Computed values

Within r²SCAN+D3(BJ)-ATM, Ba₃SnTi₂O₉ (P4/mmm) (+0.5% biaxial strain in the (100) plane) is found to have an energy relative to the unstrained cell of 0.709 meV/atom and a mean in-plane stress, positive in tension of 1.704 GPa. InGa₃Al₂P₆ (P4̄m2) (-3% biaxial strain in the (110) plane, other dimensions held) was studied in DFT-PBEsol, where its energy relative to the unstrained cell equals 23.90 meV/atom and its mean in-plane stress, positive in tension equals -6.341 GPa. Co2Pt3Si10 (I4/mmm) (+2.4% biaxial strain in the (001) plane) was studied in SevenNet-l3i5 (machine-learned potential), where its energy relative to the unstrained cell equals 5.234 meV/atom and its mean in-plane stress, positive in tension equals 2.261 GPa. Within DFT-PBE, Sn3SiC4 (P-43m) (-1.2% biaxial strain in the (001) plane) is found to have an energy relative to the unstrained cell of 3.382 meV/atom and a mean in-plane stress, positive in tension of -3.111 GPa.